An O atom (bonded to 2 In and 2 Ga at 1.88 to 2.45 Å) in amorphous In-Ga-Zn oxide (In:Ga:Zn = 3:2:1) (defect-free, quenched sample 4) was studied in r2SCAN with semicore states (remark: such values missed their lab check; a learned potential made the glass), where its ¹⁷O quadrupolar coupling constant C_Q equals 2.62 MHz. Al on Sc's site next to a vacancy of Sc in cubic Sc2O3 (space group Ia-3) (in its lowest form at each charge) was studied in DD-r2SCAN (remark: the supercell may bias an open shell's anisotropy; not checked against measurements), where its lower bound over defect orientations of the formation energy change per unit tensile biaxial strain in the (001) plane, defect charge 0 equals 46 meV/%, its biaxial strain coefficient of the defect formation energy ((001) plane, tensile positive), highest value over all orientations, charge state 0 equals 84 meV/%, its strain sensitivity of the defect formation energy under [110] uniaxial tensile stress, signed minimum over orientations (q = 0) equals -24 meV/% and its maximum ∂E<sub>form</sub>/∂ε over orientations, uniaxial tension along [110] with lateral relaxation, charge state 0 equals 89 meV/%. An Al atom (bonded to 3 C, and to F of the surface) of intact adsorbed AlMe3 on fluorine-passivated Si(100)-2×1 surface with a single F on every dimer atom (adsorbed at an areal density of 0.85/nm²) was studied in HSE06 ΔSCF on r2SCAN+rVV10 geometries (remark: not checked against measurements; at best metastable, as a reacted form is lower), where its E<sub>B</sub>(Al 2p3/2) − E<sub>B</sub>(Al 2p3/2, Al bonded to 3 C in gaseous AlMe3) equals -1.26 eV. The band of the bend of IrH bonded to 9 Ir and Si (mixed with the rock of SiH2 bonded to three Ir; symmetric Ir-Si stretch of SiH2 bonded to three Ir; 2 modes per cell) at the reacting site before the step SiH3* → SiH2* + H* (earlier: SiH4 dissociates at its bond to H) on uncovered (111) face of iridium (simulation cell of 1.0 nm²) was studied in r2SCAN+rVV10 (remark: not checked against measurements; one H had left the Si atom beforehand, which the equation doesn't show), where its infrared intensity per cell for polarization perpendicular to the surface equals 2.0 km/mol. the gas-phase ligand exchange W((CH3)3CN)2(N(CH3)2)2 + BH3 → WH((CH3)3CN)2(N(CH3)2) + BH2N(CH3)2 was studied in ωB97X-D3(BJ), where its S(TS) − ΣS(isolated starting reactants) at 298 K and 1 bar for step 2 of 2 on the singlet path equals -176.5 J/(mol K) and its vibrational zero-point term in H(TS) − H(separated reactants) for elementary step 2 of 2 along the singlet route equals 16.4 kJ/mol. pure-water hydrolysis of Si-O in Si(CH<sub>2</sub>NH<sub>2</sub>)(OH)<sub>2</sub>-OSiH<sub>3</sub>, a cluster model of a low-κ film or a silane monolayer (associative reaction in pure water with 3 more waters included explicitly) was studied in ωB97M-V/C-PCM//B3LYP-D4 (remark: this method missed its lab check), where its largest free energy barrier at 25 °C measured from the reactants or any preceding minimum equals 52.0 kJ/mol and its log10(k<sub>Eyring</sub>/s⁻¹) per bond at 25 °C in pure water equals 3.7. Within r2SCAN+rVV10, the reaction O-H* + O-Sn(iPr)(NMe2)2* → (O)2Sn(iPr)(NMe2)* + HNMe2 (later ligand exchange; following O-H* + Sn(iPr)(NMe2)3 → O-Sn(iPr)(NMe2)2* + HNMe2; the grafted Sn is bonded to one O of the surface) on a-SiO<sub>2</sub> at a surface coverage of 4.1 OH/nm² (simulation cell of area 1.45 nm²) (remark: one patch of a glass that a learned potential made; charges from the smooth valence density) is found to have a q<sub>Bader</sub>(reacting O) at the TS of -1.55 e, a q<sub>Bader</sub>(reacting H) at the TS of 0.57 e, a q<sub>Bader</sub>(reacting Sn) at the TS of 1.98 e and a q<sub>Bader</sub>(reacting N) at the TS of -1.28 e. The reaction Ti-O + H2 → Ti-H + H-O of one molecule with one Ti-O bond in SrTiO<sub>3</sub> in the amorphous state (attack on Ti in one TiO5 unit, breaking a representative 1.74 Å bond to O with 1 Ti and 3 Sr neighbors at 111°, 127° and 142° to that bond) was studied in r2SCAN on r2SCAN+rVV10 geometries (remark: barely checked against measurements; a learned potential made the glass; other bonds change too; probably about 0.2 eV too low, to judge by coupled cluster on molecules; the search is unsure in glasses with a metal; reducing the cations instead may be far more favourable; includes the molecule's move from another atom, where it may react more easily; the attacked bond doesn't fully break), where its reaction barrier measured from the molecule's most stable state beside the bond equals 1.08 eV. Magnesium-site gold (Au<sub>Mg</sub>) in tetragonal ordered Mg<sub>0.5</sub>Zn<sub>0.5</sub>Se (space group P-4m2) (alloy with ordered site occupancies) was studied in DD-RSH-CAM, where its nearest-neighbor Au-Se distance (charge state +1) equals 2.52 Å and its gold displacement from the lattice site in the +1 charge state equals 0.04 Å. The etch step *Ga + *AsH2 + HBr(g) → *Ga-Br + AsH3(g) (HBr turning AsH2 into AsH3; once the site has reacted with 1 HBr) on GaAs(110), with one OH on each top Ga and one H on each top As (1.35 nm² cell) was studied in r2SCAN+rVV10 (remark: not checked against measurements; the surface is metastable, as it has a lower form), where its ΔE<sub>r</sub> from isolated reactants to desorbed products equals -0.35 eV. the first intermediate in the aqueous cleavage of the Si-N bond of SiF3-N(SiH3)2 (a cluster model of silicon nitride) by H2O2 (keeping its O-O bond) (3 further explicit waters, etchant at 1 mol/L, associative path; at this point: adduct) was studied in B3LYP-D4/C-PCM, where its interatomic distance r(Si-N) for the bond to the departing group equals 1.730 Å, its internuclear separation R(Si–O) of the new bond equals 1.722 Å and its angle θ between the newly formed bond and the bond to the leaving group (LG) equals 123 deg. Within DFT-r2SCAN, one helium atom introduced into the amorphous Ti<sub>35</sub>Si<sub>22</sub>N<sub>43</sub> structure (in one cell, at the most stable site, with nearby atoms N 2.47, Ti 2.49, N 2.58, N 2.60, N 2.66, Si 2.69, Si 2.75, N 2.76, N 2.76, Si 2.78, Ti 2.90, Ti 2.97, Ti 3.10, Ti 3.14 Å away) (remark: a learned potential made the glass) is found to have a He Bader charge of -0.06 e, an approximate partial atomic volume of helium of 1.7 Å^3, a shift in the cell's net magnetic moment on He addition of -0.09 Bohr magnetons and a max. displacement u<sub>max</sub> of the host atoms (reached by Si) of 0.07 Å.